DFT results

A top Ni atom (originally bonded to 5 Cl) carrying 1 H (the surface has 1 Cl fewer) on NiCl2(10-14) (1.44 nm² cell) was studied in r2SCAN+rVV10 (remark: a state may be metastable), where its net Bader charge on the Ni atom equals 1.06 e, its displacement of the Ni atom away from the surface equals -0.03 angstrom, its shortest surface bond of the Ni atom equals 2.32 angstrom and its CN of Ni to the surface (remaining bonds, excluding ligands) equals 4.